{"formula": "α-cristobalite SiO2(101) surface with 4.9 single silanol groups per nm²", "case": "band of the torsion of OH bonded to Si (mixed with the bend of OH bonded to two Hf; one mode per cell) at the reacting site after the step Hf-O-H* + HfCl4 → Hf-O-HfCl3* + HCl (earlier: HfCl4 binds at O-H and loses Cl as HCl, then H2O replaces the grafted group's Cl with OH, releasing HCl (three times)), 1.6 nm² cell", "xc": "r²SCAN+rVV10", "remark": "the product may have lower forms; less sure, as it couples to atoms that were held", "share of the named motion in the band [%]": 53}
{"formula": "β-Si3N4(0001) with NH2 and NH coverages of 6.0 and 6.0 nm⁻²", "case": "band of the bend of CH bonded to two C and Hf (mixed with the C-C stretch of CH bonded to two C and Hf; the highest in wavenumber of 5 such; one mode per cell) at the reacting site after the step N-H* + Hf(MeCp)2Me(OMe) → N-Hf(MeCp)2(OMe)* + CH4, 1.5 nm² cell", "xc": "r²SCAN+rVV10", "remark": "the product may have lower forms", "share of the named motion in the band [%]": 38}
{"formula": "hydroxylated m-HfO2(-111) with 2.3 terminal and 2.3 bridging OH groups per nm²", "case": "band of the skeletal bend at S bonded to C and two Hf (mixed with the skeletal bend at Hf bonded to six O and S; skeletal bend at CH2 bonded to C and S; one mode per cell) at the reacting site after the step OH* + EtSH → SEt* + H2O, 1.3 nm² cell", "xc": "r²SCAN+rVV10", "remark": "the product may have lower forms", "share of the named motion in the band [%]": 36}
{"formula": "Si(100)-p(2×2) (clean, buckled dimers)", "case": "band of the rock of CH3 bonded to Si (mixed with the antisymmetric Si-C stretch of CH3 bonded to Si; the 3rd highest in wavenumber of 3 such; 2 modes per cell) at the reacting site after the step SiMe3(NMe2) → SiMe3* + NMe2*, 1.2 nm² cell", "xc": "r²SCAN+rVV10", "remark": "the product may have lower forms", "share of the named motion in the band [%]": 76}
{"formula": "hydroxylated α-Al2O3(0001), with 15.3 bridging OH per nm²", "case": "band of the bend of OH bonded to two Al (the 4th highest in wavenumber of 4 such; one mode per cell) at the reacting site after the step O-H* + O-HfCl3* → (O)2HfCl2* + HCl (earlier: HfCl4 binds at O-H and loses Cl as HCl), 1.4 nm² cell", "xc": "r²SCAN+rVV10", "remark": "the product may have lower forms; less sure, as it couples to atoms that were held", "share of the named motion in the band [%]": 70}
{"formula": "AlN(0001) with 0.75 ML OH and 0.25 ML H2O on the top-layer Al atoms", "case": "band of the bend of OH bonded to Al (mixed with the Al-O stretch of OH bonded to Al; torsion of OH2 bonded to Al; the lower in wavenumber of 2 such; 7 modes per cell), 1.0 nm² cell", "xc": "r²SCAN+rVV10", "remark": "the slab has an unscreened polarization field; noisy force constants", "share of the named motion in the band [%]": 57}